the (-111) twin boundary in β-Ga2O3 by r2SCAN -> r_min(Ga–Ga) 2.95 angstrom, minimum Ga-O distance 1.79 angstrom, r_min(O–O) 2.49 angstrom